Calculated properties

Q: What does r2SCAN+rVV10 give for amorphous Hf31Al30Si21Y18 oxide (remark: a learned potential made the glass)?
A: The density is 5.452 g/cm³, the Young's modulus is 110 GPa, the mean coordination of the cations is 5.25, the mean bond length is 1.993 Å and the formation energy is -3.44 eV/atom.

Task: estimate the r2SCAN result for melt-quenched amorphous Fe0.63Si0.2P0.17 (remark: a learned potential made the glass).
Answer: density 6.536 g/cm³, mean coordination 11.5, mean bond length 2.532 Å and formation energy -0.131 eV/atom

Q: What does r2SCAN+rVV10 give for glassy Ge0.15Sb0.14Te0.71 (remark: a learned potential made the glass)?
A: The density is 5.662 g/cm³, the Young's modulus is 21.3 GPa, the mean coordination is 2.59, the mean bond length is 2.782 Å and the formation energy is 0.0493 eV/atom.

Task: estimate the r2SCAN+rVV10 result for glassy Hf0.58Si0.27Ti0.15O2 (remark: a learned potential made the glass).
Answer: density 6.607 g/cm³, Young's modulus 113 GPa, mean coordination of the cations 5.54, mean bond length 1.988 Å and formation energy -3.43 eV/atom

Q: What does r2SCAN+rVV10 give for glassy Ti0.81Si0.19O2 (remark: a learned potential made the glass)?
A: The density is 3.539 g/cm³, the Young's modulus is 106 GPa, the mean coordination of the cations is 5.20, the mean bond length is 1.882 Å and the formation energy is -3.21 eV/atom.

Task: estimate the r2SCAN+rVV10 result for glassy HfBaOxNy (Hf:Ba = 60:40, O:N = 50:50) (remark: a learned potential made the glass).
Answer: density 7.585 g/cm³, Young's modulus 75.8 GPa, mean coordination of the cations 5.62, mean bond length 2.425 Å and formation energy -2.47 eV/atom

Q: What does r2SCAN+rVV10 give for glassy Hf0.48Zr0.4Sc0.12O1.94 (remark: a learned potential made the glass)?
A: The density is 7.286 g/cm³, the Young's modulus is 143 GPa, the mean coordination of the cations is 6.46, the mean bond length is 2.116 Å and the formation energy is -3.71 eV/atom.

Task: estimate the r2SCAN result for melt-quenched amorphous W0.75Cu0.15Hf0.1 (remark: a learned potential made the glass).
Answer: density 16.88 g/cm³, mean coordination 12.6, mean bond length 2.863 Å and formation energy 0.367 eV/atom